DFT results

We ran PBEsol on Co substituting for Mg in MgZr2N3 (Pnma) (1 in 8) and found that its N(E) within ~0.4 eV of EF is 0.184 states/eV per atom, its spin polarisation near the Fermi level is -8.65 %, its total spin moment per cell is 2.408 Bohr magnetons and its maximum spin magnetic moment on a single atom is 2.023 Bohr magnetons.
When a silver-on-palladium substitution in Hf2PdCu2 intermetallic (P4/mbm) (1 out of 6) is calculated with optB86b-vdW, the N(E) within ~0.4 eV of EF is 0.806 states/eV per atom.
We ran SG4 on a neutral cesium interstitial in AsBiCd2Cs2 (P4mm) (periodic cell with 24 atoms) and found that its N(E) within ~0.4 eV of EF is 0.178 states/eV per atom.
When lutetium vanadium oxide (Lu2V3O8) (C2/m) is calculated with PBEsol, the N(E) within ~0.4 eV of EF is 0.529 states/eV per atom, the spin polarisation near the Fermi level is 88.00 % and the maximum spin magnetic moment on a single atom is 1.594 Bohr magnetons.
We ran r2SCAN on AuIn2Sn2Sb (R-3m) (remark: doubtful) and found that its N(E) within ~0.4 eV of EF is 0.477 states/eV per atom.
We ran PBEsol on Cu substituting for Si in La4Si2Sb (I-42d) (1 in 8) and found that its N(E) within ~0.4 eV of EF is 0.761 states/eV per atom.
When NbS3-I (P-1) is calculated with rVV10, the N(E) within ~0.4 eV of EF is 0.182 states/eV per atom.
When a bismuth-on-germanium substitution (site 3 of 3) in strontium platinum copper germanide (Sr2PtCu3Ge4) (C222) (1 out of 12) is calculated with HSEsol, the N(E) within ~0.4 eV of EF is 0.334 states/eV per atom.
When W substituting for Ta (site 4 of 5) in Ta7Mo (Pmmm) (1 in 28) is calculated with HSE06, the N(E) within ~0.4 eV of EF is 0.874 states/eV per atom.
We ran vdW-DF-cx on C substituting for N in LaN2 (I4/mmm) (6.25% C) and found that its N(E) within ~0.4 eV of EF is 0.552 states/eV per atom.
We ran vdW-DF2 on a neutral gallium-on-titanium antisite defect in Ti3Co2Ga3 intermetallic (P31m) (periodic cell with 24 atoms) and found that its N(E) within ~0.4 eV of EF is 0.641 states/eV per atom.
When A15 BiNb3 is calculated with LDA, the N(E) within ~0.4 eV of EF is 0.722 states/eV per atom.
When an antimony-on-tin substitution in hafnium tin platinum selenide (HfSnPt2Se8) (P-1) (1 out of 4) is calculated with r2SCAN+rVV10, the N(E) within ~0.4 eV of EF is 0.178 states/eV per atom.
We ran r2SCAN on Rh substituting for Sb in Cu3SbSe4 (I-42m) (1 in 4) and found that its N(E) within ~0.4 eV of EF is 0.364 states/eV per atom.
We ran PBEsol on CrFe17Ge6 (C2) and found that its N(E) within ~0.4 eV of EF is 0.916 states/eV per atom, its spin polarisation near the Fermi level is -15.29 % and its maximum spin magnetic moment on a single atom is 2.119 Bohr magnetons.
We ran r2SCAN on an oxygen-on-sulfur substitution (site 2 of 2) in yttrium aluminum sulfide (Y4AlS3) (Cmmm) (1 out of 12) and found that its N(E) within ~0.4 eV of EF is 0.354 states/eV per atom.